Calculated properties

crystal	symmetry	method	result
Ti3GaC	P4/mbm	r2SCAN	C 2p orbital occupancy per atom 3.4; DOS-weighted average of E − E_F over occupied C 2p states -3.80 eV
MgHfIrIn	P4mm	r2SCAN	In 5p orbital occupancy per atom 2.6; DOS-weighted average of E − E_F over occupied In 5p states -3.19 eV